Computed values

Cu$_{12}$ZnGe$_3$ (copper zinc germanide) (P4/mmm) was studied in r²SCAN, where its plasma frequency equals 7.24 eV, its rms Fermi velocity equals 9.16 ×10⁵ m/s, its resistivity times mean free path equals 8.88 ×10⁻¹⁶ Ω m², its lowest plasma frequency equals 6.85 eV, its highest plasma frequency equals 7.43 eV and its resistivity times mean free path along best axis equals 8.23 ×10⁻¹⁶ Ω m².
intermetallic Ba$_4$Pd$_3$Pt (Pmm2) was studied in r²SCAN, where its wavelength (dip in reflectance) equals 460 nm and its reflectance (dip in reflectance) equals 39 %.
intermetallic Mg$_4$HfPt$_5$ (P4/mmm) was studied in r²SCAN, where its volume equals 16 Å³ per atom.
C$_{22}$H$_{24}$Cd$_2$N$_{10}$O$_{12}$S$_2$ (P-1) was studied in HSE, where its computed band gap equals 4.5 eV.
Within r²SCAN, intermetallic MgZr$_4$Ru$_5$ (P4/mmm) is found to have an absorption of a small sphere in water (400 to 700 nm) of 10 μm²/μm³ and an absorption of a small sphere in water (700 to 1350 nm) of 5.6 μm²/μm³.
Ba2TiTaO6 (Immm) was studied in HSE, where its computed band gap equals 1.3 eV.
Within r²SCAN, CsKPaF$_6$ (cesium potassium protactinium fluoride) (P-31c) is found to have a mean electron effective mass of 0.80 electron masses.
C22H16O (P-1) was studied in r²SCAN+rVV10, where its electron density of states mass equals 14 m_e, its effective density of conduction states at 300 K equals 1.3e+21 per cm³, its distance to the next conduction band equals 0.02 eV, its hole mass equals 3.9 m_e, its hole density of states mass equals 3.2 m_e and its effective density of valence states at 300 K equals 1.4e+20 per cm³.
K$_2$LaNpO$_6$ (potassium lanthanum neptunium oxide) (Fm-3m) was studied in r²SCAN, where its distance to the next valence band equals 0.00 eV.
Within r²SCAN, intermetallic Y$_2$Co$_2$In$_3$ (C2/m) is found to have a nearest neighbours (Co–In) of 2.61 Å and a nearest neighbours (Y–Co) of 2.95 Å.
InNbOCl$_4$ (C2) was studied in r²SCAN+rVV10, where its electrons per atom (filled shells, In 5s) equals 1.9, its band centre from the valence band top (filled shells, In 5s) equals -1.92 eV, its electrons per atom (filled shells, In 5p) equals 0.6, its band centre from the valence band top (filled shells, In 5p) equals -3.28 eV, its electrons per atom (filled shells, Nb 4d) equals 2.8 and its band centre from the valence band top (filled shells, Nb 4d) equals -4.38 eV.
MgRuGe2 (Cmcm) was studied in r²SCAN, where its quadrupole coupling size (Ru) equals 96.2 MHz, its highest NQR line (Ru) equals 28.6 MHz, its field gradient Vzz (Ge) equals -11.4 ×10²¹ V/m², its field gradient's asymmetry (Ge) equals 0.27, its quadrupole coupling size (Ge) equals 54.0 MHz and its highest NQR line (Ge) equals 8.96 MHz.
Within r²SCAN, MgIn$_2$TiO$_6$ (magnesium indium titanium oxide) (R3) is found to have a mean Bader basin volume (Mg) of 4.7 Å³, a mean Bader basin volume (In) of 11.9 Å³, a mean Bader basin volume (Ti) of 6.9 Å³ and a mean Bader basin volume (O) of 13.1 Å³.
Within r²SCAN, intermetallic Y$_2$Fe$_7$ (R-3m) is found to have a shear modulus of 54.1 GPa, a Young's modulus of 139 GPa, a Poisson ratio of 0.29, a density of 6.77 g/cm³, a hydrostatic bulk modulus of 108 GPa and a universal anisotropy index of 0.09.
Na$_3$PSe$_3$S (R3c) was studied in r²SCAN, where its nearest neighbours (P–S) equals 2.04 Å, its nearest neighbours (P–Se) equals 2.23 Å and its nearest neighbours (Na–S) equals 2.83 Å.
intermetallic Y$_2$InSn (P2$_1$/m) was studied in r²SCAN, where its mean interband ε2 from 800 to 2500 nm equals 18.
Ba$_2$PbThO$_6$ (barium lead thorium oxide) (P2$_1$/c) was studied in r²SCAN, where its mean electron effective mass equals 0.56 electron masses.
Within r²SCAN+rVV10 shifted to the HSE06 gap, C$_{16}$H$_{38}$Cl$_2$CuN$_6$O$_8$ (P-1) is found to have a refractive index at long wavelengths of 1.60, an electronic permittivity of 2.54, a refractive index at 589 nm of 1.61, a birefringence at long wavelengths of 0.027, a birefringence at 589 nm of 0.031 and a Abbe number of 63.
rock-salt nickel hydride was studied in r²SCAN, where its elastic constant (C11) equals 297 GPa, its elastic constant (C12) equals 179 GPa and its elastic constant (C44) equals 84.5 GPa.
Within r²SCAN+rVV10, C$_7$H$_7$NO$_4$ (Pna2$_1$) is found to have a nearest neighbours (H–O) of 0.98 Å, a nearest neighbours (C–H) of 1.08 Å, a nearest neighbours (O–N) of 1.23 Å, a nearest neighbours (C–O) of 1.36 Å and a nearest neighbours (C–C) of 1.38 Å.
Within r²SCAN+rVV10, C$_{11}$H$_{13}$F$_3$O$_7$ (P2$_1$) is found to have a mean Bader basin volume (C) of 6.5 Å³, a mean Bader basin volume (H) of 6.1 Å³, a mean Bader basin volume (O) of 15.8 Å³ and a mean Bader basin volume (F) of 15.4 Å³.
Within r²SCAN+U, Ca$_5$Y$_3$Mn$_3$Ti$_5$O$_{24}$ (P1) is found to have a formation energy of -3.3 eV per atom.
intermetallic WRh$_2$Zn$_2$ (Cmmm) was studied in r²SCAN, where its nearest neighbours (Rh–Zn) equals 2.62 Å and its nearest neighbours (W–Rh) equals 2.69 Å.
intermetallic Hf$_4$Pd$_{15}$In (P4/mmm) was studied in r²SCAN, where its interband ε2 (0.5 eV) equals 25, its interband ε2 (0.75 eV) equals 11, its interband ε2 (1 eV) equals 11, its interband ε2 (1.25 eV) equals 18, its interband ε2 (1.5 eV) equals 20 and its interband ε2 (2 eV) equals 34.
Within r²SCAN+rVV10, AgCrTe2 (R3m) is found to have an electrons per atom (filled shells, Ag 4d) of 9.9, a band centre from the valence band top (filled shells, Ag 4d) of -4.60 eV, an electrons per atom (filled shells, Cr 3d) of 4.8, a band centre from the valence band top (filled shells, Cr 3d) of -2.57 eV, an electrons per atom (filled shells, Te 5s) of 1.8 and a band centre from the valence band top (filled shells, Te 5s) of -11.71 eV.
Within r²SCAN, intermetallic Mg$_4$PdGa (I422) is found to have a nearest neighbours (Pd–Ga) of 2.60 Å and a nearest neighbours (Mg–Pd) of 2.81 Å.
La$_2$YScP$_4$ (lanthanum yttrium scandium phosphide) (P2/m) was studied in r²SCAN, where its interband ε2 (0.5 eV) equals 1.7, its interband ε2 (0.75 eV) equals 8.6, its interband ε2 (1 eV) equals 11, its interband ε2 (1.25 eV) equals 10, its interband ε2 (1.5 eV) equals 11 and its interband ε2 (2 eV) equals 9.1.
Within r²SCAN, intermetallic Sc$_2$CoPd (Fm-3m) is found to have a largest spin moment within a sphere of 1.53 μB.
Within r²SCAN, intermetallic La$_6$Pt$_4$Bi (Cmcm) is found to have a computed band gap of 0.0 eV.
Sr$_2$LaSb$_2$ (strontium lanthanum antimonide) (P-3m1) was studied in r²SCAN+rVV10, where its mean Bader charge (Sr) equals 1.27 e, its mean Bader charge (La) equals 1.57 e and its mean Bader charge (Sb) equals -2.05 e.
intermetallic Zn$_7$Ga$_6$ (R-3m) was studied in r²SCAN, where its absorption of a small sphere in water (400 to 700 nm) equals 3.6 μm²/μm³ and its absorption of a small sphere in water (700 to 1350 nm) equals 0.87 μm²/μm³.
Within r²SCAN+rVV10, CuC$_{12}$N$_4$H$_8$Br$_2$ (P-1) is found to have a site moments (Cu) of 0.57 μB and a site moments (Br) of 0.09 μB.